[HSE06] oxygen vacancy near the a-La2O3/a-SiO2 interface, at a depth of 4.6 Å in amorphous SiO2 from interface 2, 2-fold coordinated by Si (remark: one site in one model; the defect moves or rebonds away from this site; not converged with the cell's size; an unsure charge correction; this method missed its lab check): +2/0 trap level above the valence band edge of amorphous La2O3 = 3.50 eV, trap depth below the conduction band of amorphous La2O3, +2/0 transition = 1.23 eV, +2/0 trap level above the valence band edge of amorphous SiO2 = 5.71 eV, trap depth below the conduction band of amorphous SiO2, +2/0 transition = 1.77 eV